SnO2 (space group P42/mnm), rutile-type structure, in tension along [100], other stresses relaxed by PBEsol -> σ_true (tension, ε = 15%) 17.2 GPa, σ_true (tension, ε = 17.5%) 19.5 GPa, σ_true (tension, ε = 20%) 21.4 GPa, σ_true (tension, ε = 22.5%) 22.7 GPa
NbN (niobium nitride) (space group Fm-3m, cubic), constant hydrostatic P = −2 GPa, tension ∥ [100], other σ_ij relaxed, σ and ε referenced to the state under P alone by PBEsol (remark: in r2SCAN the structure is unstable, or nearly so, even before it's strained) -> σ_true (tension, ε = 1%) 6.24 GPa, σ_true (tension, ε = 2.5%) 13.7 GPa, σ_true (tension, ε = 5%) 22.4 GPa, σ_true (tension, ε = 7.5%) 27.2 GPa, σ_true (tension, ε = 10%) 29.8 GPa, σ_true (tension, ε = 12.5%) 30.4 GPa
Mo (molybdenum) (space group Im-3m, cubic), ordered Zr-for-Mo substitution (1 per 16 Mo sites), charge-neutral Mo15Zr cell with Pm-3m symmetry, uniaxial tensile loading along [100], all other stress components relaxed to zero by RPBE -> σ_true (tension, ε = 1%) 3.27 GPa, σ_true (tension, ε = 2.5%) 7.85 GPa, σ_true (tension, ε = 5%) 14.6 GPa, σ_true (tension, ε = 7.5%) 20.2 GPa, σ_true (tension, ε = 10%) 24.0 GPa, σ_true (tension, ε = 11.2%) 24.8 GPa
PtAl2 (platinum dialuminide) (space group Fm-3m, cubic), C1 (fluorite) structure, fully relaxed tensile deformation in the [211] direction by PBEsol (remark: past the first instability in r2SCAN) -> σ_true (tension, ε = 7.5%) 7.15 GPa, σ_true (tension, ε = 8.1%) 7.10 GPa, σ_true (tension, ε = 8.4%) 6.79 GPa, σ_true (tension, ε = 8.8%) 2.45 GPa, σ_true (tension, ε = 10%) 3.40 GPa